DFT results

Task: estimate the r2SCAN+rVV10 result for Sn(SeO4)2 [P-3].
Answer: volume 13.8 Å³/atom

Q: What does HSE06+D3 give for Ru5Os3PdPt [Pm]?
A: The volume is 13.3 Å³/atom.

Task: estimate the DFT-r2SCAN result for hexagonal ScBe2 [P6/mmm].
Answer: volume 13.8 Å³/atom

Task: estimate the DFT-r2SCAN result for trigonal PtTi4Te8 [P-3m1].
Answer: volume 25.9 Å³/atom

Task: estimate the DFT-r2SCAN result for KNi4O8 [R-3m].
Answer: volume 13.6 Å³/atom

Task: estimate the DFT-r2SCAN result for monoclinic AgGeSiP3 [Cm].
Answer: volume 20.1 Å³/atom

Q: What does DFT-r2SCAN give for trigonal Hf6(CN2)C2N3 [P-3m1]?
A: The volume is 11.9 Å³/atom.

Q: What does DFT-r2SCAN give for zinc blende aluminum phosphide?
A: The volume is 20.6 Å³/atom.